Hf$_{2}$Ti$_{2}$Se$_{7}$Te, neutral titanium vacancy defect (Vac$_\text{Ti}$) (next to 5 Se and 1 Te) in a sheet, 36 atoms per supercell; r2SCAN; density of states within about 0.4 eV of the Fermi level 0.110 states/eV per atom
trigonal Ge$_{4}$Ga$_{4}$Bi$_{4}$SeS$_{3}$ (space group P3m1, #156); r2SCAN+D3(BJ); volume 26.9 Å³/atom
CaAsSe3 (space group P1); PET-MAD-S 1.6 (machine-learned potential); bulk modulus 22 GPa
hexagonal Y$_{3}$PtPd$_{2}$Sn$_{3}$ (10-10) surface (space group P-62m, #189), 19.3-Å-thick slab; BEEF-vdW; work function 3.46 eV
AlB3As4 (space group R3m), Si substituting for As (site 4 of 4), 1 in 16; r2SCAN; substitution energy 0.42 eV
hexagonal Re$_{3}$CdGe$_{2}$ (space group P6/mmm, #191); r2SCAN; lattice constant a 5.467 Å; lattice constant c 4.144 Å; density 12.64 g/cm³; mean distance to the nearest neighbour 2.626 Å; mean distance from Re to its 10 nearest neighbours 2.682 Å
Pt7Ag (space group Fm-3m), neutral Ag-on-Pt antisite (next to 12 Pt), 32-atom cell; HSE12s; density of states within about 0.4 eV of the Fermi level 0.841 states/eV per atom
hexagonal YSi$_{2}$ (10-11) surface, 13.1-Å-thick slab; r2SCAN+SOC; work function 4.05 eV [observed: YSi2 (phase not stated): work function 3.2 eV (thermionic emission)]
monoclinic Tl$_{2}$ReCl$_{2}$Br$_{4}$ (110) surface (space group C2/m, #12), 11.5-Å-thick slab; r2SCAN (remark: not the ground state); electron affinity 4.66 eV
Co2Si-type Pd$_{2}$Sn, magnesium atom occupying a tin lattice site (Mg$_\text{Sn}$), 1 out of 8; HSE06; density of states within about 0.4 eV of the Fermi level 0.240 states/eV per atom
TaMo3Si2Ge6 (space group Pm), Ti substituting for Mo (next to 5 Ge and 4 Si), 1 in 6; r2SCAN+SOC; density of states within about 0.4 eV of the Fermi level 0.342 states/eV per atom
hexagonal Zr$_{2}$Fe$_{3}$Si (10-10) surface (space group P6$_{3}$/mmc, #194), 4.3-Å-thick slab; r2SCAN; work function 3.72 eV
cubic CaCu$_{3}$Ir$_{4}$O$_{12}$ (space group Im-3, #204), gallium atom occupying a copper lattice site (Ga$_\text{Cu}$), 1 out of 6; PBEsol; density of states within about 0.4 eV of the Fermi level 0.573 states/eV per atom
cubic CoPd$_{7}$ (space group Fm-3m, #225), zinc atom occupying a palladium lattice site (Zn$_\text{Pd}$) (next to 2 Co and 10 Pd), 1 out of 28; r2SCAN; density of states within about 0.4 eV of the Fermi level 0.902 states/eV per atom; spin polarisation near the Fermi level -39.80 %; net spin moment of the cell 18.26 μB; largest spin moment on one atom 2.402 μB
orthorhombic SrPd$_{5}$Bi$_{2}$ (space group Immm, #71); PBEsol; lowest optical phonon at the zone centre (negative if imaginary) -37.38 cm⁻¹
orthorhombic NbMoN$_{2}$ (space group Pmma, #51), neutral nitrogen vacancy defect (Vac$_\text{N}$) (next to 2 Mo and 4 Nb), 32-atom supercell, referenced to the pure elements; r2SCAN; formation energy 2.81 eV
Pb2HfRuO6 (space group I4/m); HSE06; magnetic moment 0.20 μB/atom
tetragonal Mg$_{3}$Pd$_{12}$Ag (space group P4/mmm, #123), neutral palladium vacancy defect (Vac$_\text{Pd}$) (site 2 of 5), 32 atoms per supercell; HSE06; density of states within about 0.4 eV of the Fermi level 0.614 states/eV per atom
tetragonal ThMn$_{12}$ (space group I4/mmm, #139), molybdenum atom occupying a manganese lattice site (Mo$_\text{Mn}$) (14-fold site), 1 out of 24; optPBE-vdW (remark: doubtful); density of states within about 0.4 eV of the Fermi level 1.429 states/eV per atom; spin polarisation near the Fermi level -3.68 %; net spin moment of the cell 4.436 μB; largest spin moment on one atom 1.191 μB
orthorhombic Mg$_{3}$Ag$_{3}$Zn$_{2}$ (space group Immm, #71); PET-OMat-S (machine-learned potential); formation energy -0.17 eV/atom
tetragonal HfTi$_{2}$Ge$_{2}$ (space group P4/mbm, #127), neutral hafnium vacancy defect (Vac$_\text{Hf}$), 30-atom supercell, referenced to the pure elements; r2SCAN; formation energy 3.13 eV
HfO$_{2}$, thin (100)-oriented layer, thickness ≈ 7 Å, S substituted for the outermost O; PBEsol; mean distance to the nearest neighbour 2.168 Å; height between the outermost atoms 7.287 Å; distance from a replaced site to the nearest atom of the rest of the film 2.507 Å
tetragonal ScTa$_{4}$Fe$_{5}$ (space group P4/mmm, #123); PBEsol; lattice constant a 3.026 Å; lattice constant c 15.26 Å; density 12.45 g/cm³; mean distance to the nearest neighbour 2.606 Å; shortest distance between two atoms 2.558 Å
tetragonal Ta$_{4}$N$_{5}$ (space group I4/m, #87), calcium atom occupying a tantalum lattice site (Ca$_\text{Ta}$), with 25% calcium; mBEEF; density of states within about 0.4 eV of the Fermi level 0.219 states/eV per atom
orthorhombic Ti$_{6}$W$_{3}$CoNi$_{2}$ (space group Cmmm, #65); PET-OMat-S (machine-learned potential); bulk modulus 167 GPa
Mo3B2 (space group P4/mbm); PBEsol; density of states within about 0.4 eV of the Fermi level 0.513 states/eV per atom
tetragonal LaPtAlSi$_{2}$ (100) surface (space group I4mm, #107), 8.7-Å-thick slab; HISS; density of states within about 0.2 eV of the Fermi level 0.316 states/eV per atom
tetragonal Ca$_{2}$LaZn$_{3}$ (101) surface (space group P4/mmm, #123), 10.3-Å-thick slab; r2SCAN; density of states within about 0.2 eV of the Fermi level 0.849 states/eV per atom
TiCr2 (space group Fd-3m), Sb substituting for Cr, 1 in 16; r2SCAN-L (remark: doubtful: it includes the strain energy of another functional's geometry); substitution energy 0.34 eV
cubic HfV$_{2}$O$_{7}$ (space group Pa-3, #205), indium atom occupying a hafnium lattice site (In$_\text{Hf}$), 1 out of 4; r2SCAN+rVV10; net spin moment of the cell 1 μB; largest spin moment on one atom 0.069 μB
tetragonal RuCo$_{2}$CuAl$_{4}$ (space group P4/mmm, #123), nickel atom occupying a cobalt lattice site (Ni$_\text{Co}$) (site 1 of 2), 1 out of 8; HSE06; density of states within about 0.4 eV of the Fermi level 0.191 states/eV per atom
tetragonal Mn$_{2}$AlSi (100) surface (space group I4/mmm, #139), 3.7-Å-thick slab; HSE06 (remark: doubtful); density of states within about 0.2 eV of the Fermi level 0.324 states/eV per atom; spin polarisation near the Fermi level 30.20 %